Calculated properties

Fe diffusion along the coincidence interface of Cu(111) with β-Si3N4(0001), matched at 9:1 surface cells, rotated by 0°, Si3N4 strained by -0.3% and -0.3%
functional: RPBE
remark: the same calculation in r2SCAN missed its lab check; an idealized interface; may depend on the cell's width
activation energy difference relative to bulk diffusion, along the easiest direction: 0.15 eV
lowest grain-boundary diffusion activation energy relative to bulk, including the segregation energy: -0.29 eV